Bi3CsZn4 in P4/mmm by PET-OMat-S (machine-learned potential) => lowest optical phonon at the zone centre (negative if imaginary) -30.06 cm⁻¹
Fe4InTi in F-43m, +0.8% (111) biaxial strain by r2SCAN (remark: doubtful) => volume 13.9 Å³/atom
AgPdPtZn in I4/mmm by vdW-DF2 => formation energy -0.30 eV/atom
Mg2Pb3S2Se3 in Imm2, uniaxial strain ε = +0.75% along [100] by PBEsol => volume 24.4 Å³/atom